sX-LDA gives a freestanding sheet of SnAt$_2$ (parallel bilayer, At-on-At stacking) a VBM depth below vacuum of 6.0 eV.

HISS predicts that a freestanding sheet of PbZnSeTe (2L, θ = 180°, Se-over-hollow registry) (remark: doubtful) has a VBM depth below vacuum of 6.0 eV.

MS0 gives a freestanding sheet of Mg$_2$Ga$_2$S$_5$ (parallel bilayer, S-on-S stacking) a VBM depth below vacuum of 5.8 eV.

r2SCAN+rVV10 gives a freestanding sheet of PbAt$_2$ a VBM depth below vacuum of 6.1 eV.